First-principles data

- subsurface interstitial O under the Si-terminated MnP-type RhSi(011) surface, axes b < a < c, the most weakly bound atom of an adsorbed layer of 10.1 O atoms/nm² (8 per cell), with the others left on the surface, most stable site 2.15 to 4.3 Å deep: r2SCAN+rVV10 on rescaled rev-vdW-DF2 geometries (remark: the same calculation in rev-vdW-DF2 missed its lab check on pure metals; the layer reconstructs the surface, and other reconstructions may be lower; a whole plane shifted sideways, so it may depend on the slab's size; reference state: metastable, as a structure with a displaced host atom lies over 1 eV lower) energy relative to O on the surface 0.89 eV
- O absorbed interstitially just under the (10-10) surface of Ru, weakest-bound O at 14.4 atoms/nm² (10/cell), most stable subsurface site at depth ≤ 2.15 Å, others still adsorbed: BEEF-vdW on rescaled rev-vdW-DF2 geometries (remark: the same calculation in rev-vdW-DF2 missed its lab check on pure metals; reference state: metastable, as a structure with a displaced host atom lies lower) energy relative to O on the surface 0.00 eV
- subsurface O interstitial at the Si-terminated NbSi2(10-12) surface, weakest-bound of 10 O_ads per cell (9.8 nm⁻²) taken to its lowest-energy site with depth between 2.15 and 4.3 Å, the rest remaining O_ads: BEEF-vdW on rescaled rev-vdW-DF2 geometries (remark: the same calculation in rev-vdW-DF2 missed its lab check on pure metals; the layer reconstructs the surface, and other reconstructions may be lower; reference state: metastable, as a structure with one of the layer's atoms under the surface lies lower) energy relative to O on the surface 2.75 eV
- subsurface O interstitial at the Si-terminated ZrSi2(021) surface, axes c < a < b, the most weakly bound atom of an adsorbed layer of 4.9 O atoms/nm² (3 per cell), with the others left on the surface, most stable site up to 2.58 Å deep: rev-vdW-DF2 (remark: this method missed its lab check on pure metals) energy relative to O on the surface 1.02 eV
- subsurface interstitial O under the Al-terminated RuAl(100) surface, the most weakly bound atom of an adsorbed layer of 5.6 O atoms/nm² (4 per cell), with the others left on the surface, most stable site 2.15 to 4.3 Å deep: rev-vdW-DF2 (remark: this method missed its lab check on pure metals) energy relative to O on the surface 2.70 eV
- subsurface O_i beneath Ni/Si-terminated NiSi(010), cell axes ordered b < a < c, 5.2 atoms/nm² of O (3 per cell), weakest-bound adatom at its most stable site no deeper than 2.15 Å, remaining adatoms on the surface: BEEF-vdW on rescaled rev-vdW-DF2 geometries (remark: the same calculation in rev-vdW-DF2 missed its lab check on pure metals; a whole plane shifted sideways, so it may depend on the slab's size; metastable, as a structure with a displaced host atom lies lower) energy relative to O on the surface 1.90 eV
- interstitial O beneath the Si-terminated C49-TiSi2(021) surface, axes a < c < b, the most weakly bound atom of an adsorbed layer of 9.8 O atoms/nm² (8 per cell), with the others left on the surface, most stable site 2.37 to 4.73 Å deep: BEEF-vdW on rescaled rev-vdW-DF2 geometries (remark: the same calculation in rev-vdW-DF2 missed its lab check on pure metals; the real surface would probably be partly covered by its own adatoms; the layer reconstructs the surface, and other reconstructions may be lower; a whole plane shifted sideways, so it may depend on the slab's size) energy relative to O on the surface 2.36 eV
- subsurface O interstitial at the Si-terminated Mo3Si(110) surface, weakest-bound O at 10.3 atoms/nm² (7/cell), most stable subsurface site at depth ≤ 2.15 Å, others still adsorbed: RPBE on rescaled rev-vdW-DF2 geometries (remark: the same calculation in rev-vdW-DF2 missed its lab check on pure metals; metastable, as a structure with another adatom moved lies over 1 eV lower) energy relative to O on the surface 2.10 eV